Computed values

Calculations on a surface O atom (bonded to Si, and to Ga of the adsorbate; 0.4 Å below the adsorbate-free surface's top heavy atom) beside the adsorbed product of the step O-GaCl2* + Sb(SiMe3)3 → O-GaCl(Sb(SiMe3)2)* + SiMe3Cl (earlier: GaCl3 monomer binds at O-H and loses Cl as HCl) on α-cristobalite SiO₂(101) with 4.9 Q³ silanols/nm² (θ = 0.61 nm⁻²) with r2SCAN ΔSCF on r2SCAN+rVV10 geometries (remark: its lab check passed, but had no case like this; the product may have lower forms; less sure, as electrons probably drifted into a level that the hole pulls down) yield a core-level O 1s binding energy (from the vacuum level of the adsorbate-free surface, calibrated to one measured line) of 536.44 eV, a core-level O 1s binding-energy shift (relative to the substrate's own line) of -1.53 eV and a final-state (screening) part of the O 1s shift (relative to the substrate's own line) of -0.77 eV. With PBEsol ΔSCF on r2SCAN+rVV10 geometries, we obtain for an O atom (bonded to C, and to In of the surface) of intact adsorbed acetic acid on clean (111) facet of bixbyite-structured In₂O₃ (θ = 0.56 nm⁻²) (remark: at best metastable, as a reacted form is lower) a core-level O 1s binding energy (from the vacuum level of the adsorbate-free surface, calibrated to one measured line) of 535.35 eV and a core-level O 1s binding-energy shift (relative to the substrate's own line) of 0.24 eV. Calculations on an O atom (in C4H13N2OTi; bonded to H and Ti; accepting an H bond from O) of the adsorbed product of the step O-Ti(NMe2)3* + H2O → O-Ti(NMe2)2(OH)* + HNMe2 (earlier: Ti(NMe2)4 binds at O-H and loses NMe2 as HNMe2) on hydroxylated hexagonal La2O3(0001), with 10.0 OH per nm² (coverage 0.83 per nm²) with PBEsol ΔSCF on r2SCAN+rVV10 geometries (remark: its lab check passed, but had no case like this; one of several forms of this termination; the surface is metastable, as it has a lower form; the product may have lower forms; a little less sure, as it converged slowly) yield a core-level O 1s binding energy (from the vacuum level of the adsorbate-free surface, calibrated to one measured line) of 534.91 eV. Calculations on a surface O atom (bonded to 2 H and Al; donating an H bond to Cl; level with the adsorbate-free surface's top heavy atom; one of 2 alike) beside reacted HCl (split into Cl (with no bond to the surface) and H (on O)) on hydroxylated α-Al₂O₃(0001) surface with 5.1 terminal and 5.1 bridging OH groups per nm² (θ = 0.73 nm⁻²) with PBEsol ΔSCF on r2SCAN+rVV10 geometries (remark: its lab check passed, but had no case like this; other products may be lower) yield a core-level O 1s binding energy (from the vacuum level of the adsorbate-free surface, calibrated to one measured line) of 540.29 eV and a core-level O 1s binding-energy shift (relative to the substrate's own line) of 3.78 eV.